r2SCAN on rescaled RPBE geometries predicts that Nᵢ in Ni in Fm-3m (FM, at 1 bar N₂, compound formation neglected) (remark: the same calculation in RPBE missed its lab check on heats of solution; this functional tends to overestimate metals' moments) has a log10 of the nitrogen solubility (atoms per host atom) at 100 °C of -20.0, a log10 of the nitrogen solubility (atoms per host atom) at 400 °C of -13.1 and a log10 of the nitrogen solubility (atoms per host atom) at 800 °C of -9.8. r2SCAN+rVV10 on rescaled r2SCAN geometries gives Nᵢ in Zr in P6₃/mmc (in 1 bar NH₃ + 1 bar H₂, provided no compound precipitates) (remark: the same calculation in r2SCAN missed its lab check on heats of solution; beyond the dilute limit, so only a formal value) a log10 of the nitrogen solubility (atoms per host atom) at 100 °C of 50.2, a log10 of the nitrogen solubility (atoms per host atom) at 400 °C of 28.4 and a log10 of the nitrogen solubility (atoms per host atom) at 800 °C of 18.5. RPBE on rescaled r2SCAN geometries predicts that the bound vacancy–nitrogen pair in Pd in Fm-3m (vacancies in thermal equilibrium, NH₃ and H₂ partial pressures of 1 bar each, neglecting compound formation) (remark: not checked against measurements; run without spin, though r2SCAN would give the crystal moments) has a log10 of the nitrogen solubility (atoms per host atom) at 100 °C of -36.5, a log10 of the nitrogen solubility (atoms per host atom) at 400 °C of -19.3 and a log10 of the nitrogen solubility (atoms per host atom) at 800 °C of -11.1. RPBE on rescaled r2SCAN geometries gives Nᵢ in Ru in P6₃/mmc (in 1 bar NH₃ + 1 bar H₂, provided no compound precipitates) (remark: the same calculation in r2SCAN missed its lab check on heats of solution) a log10 of the nitrogen solubility (atoms per host atom) at 100 °C of -34.1, a log10 of the nitrogen solubility (atoms per host atom) at 400 °C of -18.3 and a log10 of the nitrogen solubility (atoms per host atom) at 800 °C of -10.8. RPBE on rescaled r2SCAN geometries gives Nᵢ in RhAl in Pm-3m (in 1 bar NH₃ + 1 bar H₂, provided no compound precipitates) (remark: not checked against measurements) a log10 of the nitrogen solubility (atoms per host atom) at 100 °C of -46.5, a log10 of the nitrogen solubility (atoms per host atom) at 400 °C of -25.0 and a log10 of the nitrogen solubility (atoms per host atom) at 800 °C of -14.8. RPBE on rescaled r2SCAN geometries gives Nᵢ in TaC in Fm-3m (in equilibrium with N₂ at 1 bar, compound phases excluded) (remark: not checked against measurements) a log10 of the nitrogen solubility (atoms per host atom) at 100 °C of -62.4, a log10 of the nitrogen solubility (atoms per host atom) at 400 °C of -36.5 and a log10 of the nitrogen solubility (atoms per host atom) at 800 °C of -24.4. r2SCAN predicts that Nᵢ in Hf in P6₃/mmc (in equilibrium with N₂ at 1 bar, compound phases excluded) (remark: this method missed its lab check on heats of solution; beyond the dilute limit, so only a formal value) has a log10 of the nitrogen solubility (atoms per host atom) at 100 °C of 53.8, a log10 of the nitrogen solubility (atoms per host atom) at 400 °C of 27.9 and a log10 of the nitrogen solubility (atoms per host atom) at 800 °C of 15.9. r2SCAN predicts that Nᵢ in W in Im-3m (in equilibrium with N₂ at 1 bar, compound phases excluded) (remark: this method missed its lab check on heats of solution) has a log10 of the nitrogen solubility (atoms per host atom) at 100 °C of -24.3, a log10 of the nitrogen solubility (atoms per host atom) at 400 °C of -15.2 and a log10 of the nitrogen solubility (atoms per host atom) at 800 °C of -11.0. r2SCAN+rVV10 on rescaled r2SCAN geometries predicts that interstitial N in Ir in Fm-3m (under 1 bar of N2, if no compound forms) (remark: the same calculation in r2SCAN missed its lab check on heats of solution) has a log10 of the nitrogen solubility (atoms per host atom) at 100 °C of -44.0, a log10 of the nitrogen solubility (atoms per host atom) at 400 °C of -26.4 and a log10 of the nitrogen solubility (atoms per host atom) at 800 °C of -18.2. r2SCAN gives Nᵢ in Rh in Fm-3m (in equilibrium with N₂ at 1 bar, compound phases excluded) (remark: this method missed its lab check on heats of solution) a log10 of the nitrogen solubility (atoms per host atom) at 100 °C of -27.9, a log10 of the nitrogen solubility (atoms per host atom) at 400 °C of -17.4 and a log10 of the nitrogen solubility (atoms per host atom) at 800 °C of -12.5. r2SCAN on rescaled RPBE geometries gives Nᵢ in Fe in Im-3m (ferromagnetic, NH₃ and H₂ partial pressures of 1 bar each, assuming no compound formation) (remark: the same calculation in RPBE missed its lab check on heats of solution; this functional tends to overestimate metals' moments) a log10 of the nitrogen solubility (atoms per host atom) at 100 °C of -3.0. r2SCAN gives Nᵢ in TiAl in P4/mmm (in equilibrium with N₂ at 1 bar, compound phases excluded) (remark: not checked against measurements; run without spin, though r2SCAN would give the crystal moments; beyond the dilute limit, so only a formal value) a log10 of the nitrogen solubility (atoms per host atom) at 100 °C of 26.2, a log10 of the nitrogen solubility (atoms per host atom) at 400 °C of 12.4 and a log10 of the nitrogen solubility (atoms per host atom) at 800 °C of 6.1. RPBE on rescaled r2SCAN geometries predicts that the bound vacancy–nitrogen pair in Ti in P6₃/mmc (vacancies in thermal equilibrium, NH₃ and H₂ partial pressures of 1 bar each, neglecting compound formation) (remark: not checked against measurements; a site further from the vacancy may bind it more; beyond the dilute limit, so only a formal value) has a log10 of the nitrogen solubility (atoms per host atom) at 100 °C of 11.5, a log10 of the nitrogen solubility (atoms per host atom) at 400 °C of 7.3 and a log10 of the nitrogen solubility (atoms per host atom) at 800 °C of 5.5. RPBE on rescaled r2SCAN geometries predicts that the bound vacancy–nitrogen pair in Nb in Im-3m (vacancies in thermal equilibrium, NH₃ and H₂ partial pressures of 1 bar each, neglecting compound formation) (remark: not checked against measurements; beyond the dilute limit, so only a formal value) has a log10 of the nitrogen solubility (atoms per host atom) at 800 °C of -0.9. PBEsol on rescaled RPBE geometries gives Nᵢ in Co in P6₃/mmc (ferromagnetic, NH₃ and H₂ partial pressures of 1 bar each, assuming no compound formation) (remark: the same calculation in RPBE missed its lab check on heats of solution) a log10 of the nitrogen solubility (atoms per host atom) at 100 °C of -12.6, a log10 of the nitrogen solubility (atoms per host atom) at 400 °C of -6.4 and a log10 of the nitrogen solubility (atoms per host atom) at 800 °C of -3.4. RPBE on rescaled r2SCAN geometries predicts that Nᵢ in V in Im-3m (in 1 bar NH₃ + 1 bar H₂, provided no compound precipitates) (remark: the same calculation in r2SCAN missed its lab check on heats of solution; run without spin, though r2SCAN would give the crystal moments; beyond the dilute limit, so only a formal value) has a log10 of the nitrogen solubility (atoms per host atom) at 100 °C of 27.8, a log10 of the nitrogen solubility (atoms per host atom) at 400 °C of 16.1 and a log10 of the nitrogen solubility (atoms per host atom) at 800 °C of 10.9. r2SCAN gives Nᵢ in RhSi in Pnma (in 1 bar NH₃ + 1 bar H₂, provided no compound precipitates) (remark: not checked against measurements) a log10 of the nitrogen solubility (atoms per host atom) at 100 °C of -36.1, a log10 of the nitrogen solubility (atoms per host atom) at 400 °C of -19.7 and a log10 of the nitrogen solubility (atoms per host atom) at 800 °C of -11.9. PBEsol on rescaled r2SCAN geometries predicts that Nᵢ in Ni₃Si in Pm-3m (in 1 bar NH₃ + 1 bar H₂, provided no compound precipitates) (remark: not checked against measurements) has a log10 of the nitrogen solubility (atoms per host atom) at 100 °C of -34.5, a log10 of the nitrogen solubility (atoms per host atom) at 400 °C of -19.0 and a log10 of the nitrogen solubility (atoms per host atom) at 800 °C of -11.6. PBEsol on rescaled r2SCAN geometries gives N trapped at a vacancy in Cu in Fm-3m (vacancies in equilibrium, under 1 bar each of NH3 and H2, if no compound forms) (remark: not checked against measurements) a log10 of the nitrogen solubility (atoms per host atom) at 100 °C of -47.0, a log10 of the nitrogen solubility (atoms per host atom) at 400 °C of -25.1 and a log10 of the nitrogen solubility (atoms per host atom) at 800 °C of -14.7. r2SCAN+rVV10 on rescaled r2SCAN geometries gives Nᵢ in TiAl₃ in I4/mmm (in 1 bar NH₃ + 1 bar H₂, provided no compound precipitates) (remark: not checked against measurements; beyond the dilute limit, so only a formal value) a log10 of the nitrogen solubility (atoms per host atom) at 100 °C of 5.9, a log10 of the nitrogen solubility (atoms per host atom) at 400 °C of 3.8 and a log10 of the nitrogen solubility (atoms per host atom) at 800 °C of 3.0. PBEsol on rescaled r2SCAN geometries predicts that N trapped at a vacancy in Al in Fm-3m (vacancies in equilibrium, under 1 bar of N2, if no compound forms) (remark: not checked against measurements; a site further from the vacancy may bind it more) has a log10 of the nitrogen solubility (atoms per host atom) at 400 °C of -2.5 and a log10 of the nitrogen solubility (atoms per host atom) at 800 °C of -2.7. PBEsol on rescaled r2SCAN geometries predicts that Nᵢ in IrAl in Pm-3m (in 1 bar NH₃ + 1 bar H₂, provided no compound precipitates) (remark: not checked against measurements; the real crystal is probably full of vacancies, unlike this ideal one) has a log10 of the nitrogen solubility (atoms per host atom) at 100 °C of -50.1, a log10 of the nitrogen solubility (atoms per host atom) at 400 °C of -26.9 and a log10 of the nitrogen solubility (atoms per host atom) at 800 °C of -15.9. r2SCAN gives Nᵢ in CuAl₂ in I4/mcm (in equilibrium with N₂ at 1 bar, compound phases excluded) (remark: not checked against measurements; beyond the dilute limit, so only a formal value) a log10 of the nitrogen solubility (atoms per host atom) at 100 °C of 14.7, a log10 of the nitrogen solubility (atoms per host atom) at 400 °C of 5.9 and a log10 of the nitrogen solubility (atoms per host atom) at 800 °C of 1.9. r2SCAN+rVV10 on rescaled r2SCAN geometries gives Nᵢ in Pt in Fm-3m (in 1 bar NH₃ + 1 bar H₂, provided no compound precipitates) (remark: the same calculation in r2SCAN missed its lab check on heats of solution; run without spin, though r2SCAN would give the crystal moments) a log10 of the nitrogen solubility (atoms per host atom) at 100 °C of -34.0, a log10 of the nitrogen solubility (atoms per host atom) at 400 °C of -18.3 and a log10 of the nitrogen solubility (atoms per host atom) at 800 °C of -10.8.